Computed values

[MACE-MPA-0 (machine-learned potential)] triclinic US2O9 (space group #2), neutral Cu at an interstitial site, 24-atom cell, from the pure elements: ΔEf = 0.36 eV